Calculated properties

r2SCAN predicts that the recoil ejection of OH from the surface of (001)-oriented hydroxylated monoclinic ZrO₂ with 7.5 bridging OH per nm² (OH with 2 O-Zr bonds to the surface given a translational kick straight out along the normal, its O starting 0.48 Å under the highest atom, in a 1.07 nm² cell at 0 K) has a mean length of its O-Zr bonds to the surface before the kick of 2.19 Å, an O-H bond length within the group before the kick of 0.96 Å, a net Bader charge on the group before the kick of -0.67 e, a net atomic charge from Bader analysis of the O atom about to be kicked of -1.32 e and an average Bader charge on the bonded Zr neighbours prior to recoil of 2.64 e.